Crystal	Symmetry	Method	E_mix (ref. BeCdSn2P4 and BeCdSi2P4, both I-4) [meV per atom]
BeCdSnSiP4	I-4	PBEsol+D3	29.28